Computed values

r²SCAN+D4 predicts that GaSe$_{3}$S$_{3}$Cl$_{3}$ (No. 12) has a crystallographic density D$_{x}$ of 2.83 g/cm3.
r²SCAN predicts that MnCuSr$_{2}$O$_{3}$S (No. 129) has a crystallographic density D$_{x}$ of 5.29 g/cm3, an energy relative to the most stable decomposition products of 39 meV per atom, a cohesive energy per atom of 5.00 eV/atom and a D(E$_{F}$) of 0.13 per eV per atom.
r²SCAN+rVV10 gives CsAsCl$_{4}$ (No. 2) a crystallographic density D$_{x}$ of 3.18 g/cm3, an energy relative to the most stable decomposition products of 95 meV per atom and a cohesive energy per atom of 2.87 eV/atom.
In the lab, FeSi2 (Cmce) shows a density of 4.9 g/cm³ (300 K). r²SCAN predicts that beta-iron disilicide has a crystallographic density D$_{x}$ of 5.08 g/cm3, an energy relative to the most stable decomposition products of -100 meV per atom and a cohesive energy per atom of 4.95 eV/atom.